HSE06 run on Sr5Ta4O15 (P-3m1) finished: net spin moment = 0.00 μ_B/atom
r2SCAN run on CaCu2SnO4 (C2/m) finished: net spin moment = 0.00 μ_B/atom
r2SCAN+rVV10 run on HfNb5 (01-12) (P-3m1) finished: γ_surf = 2.56 J m-2
r2SCAN run on MoSi2 (Cccm) finished: G = 181 GPa, Young's modulus E = 427 GPa [experiment: MoSi2 (I4/mmm): shear modulus = 191 GPa, Young's modulus = 406.9 GPa (ceramic, about 5% porosity)]
r2SCAN, without spin-orbit coupling, averaged at 300 K, over all directions run on Ac2Sn2O7 (Fd-3m) finished: mean hole effective mass mh* = 2.18 m_e
phonons alone in PBEsol, with the spins held in order, at 300 K run on FeCoPd2 (P4/mmm) finished: intrinsic (phonon-limited) resistivity ρ at 300 K = 2.65 μΩ cm, phonon-limited electron MFP at 300 K = 63.2 nm
r2SCAN run on AgBO2 (Cc), (130) surface (remark: may be polar) finished: γ_surf = 0.57 J m-2
r2SCAN run on TeSe2 (P2/c) finished: net spin moment = 0.00 μ_B/atom
r2SCAN run on SmNi2P2 (I4/mmm) finished: intrinsic resistivity at 300 K = 17.4 μΩ cm
r2SCAN+rVV10 run on VMoTe2Cl6O3F7 (Pm) finished: G = 11 GPa, Young's modulus E = 29 GPa
r2SCAN run on Ca3YO4 (310) (Cmmm) finished: γ_surf = 0.82 J m-2
HSE06 run on LaBiO3 (R3c) finished: theoretical bandgap = 4.48 eV
HSE06+D3, of the electrons alone, at long wavelengths run on indium monophosphide finished: birefringence = 0.000, refractive index = 2.978 [experiment: refractive index = 3.45 (zincblende, 298 K)]
r2SCAN+rVV10 run on OsAs4 (P2_1/c) finished: average volume per atom = 18.7 Å^3/atom
r2SCAN run on Ti2Mo2C3 (C2/m) finished: compression modulus = 238 GPa
HSE06 run on Rb4Th2(P2Se6)3 (P-1) finished: theoretical bandgap = 2.34 eV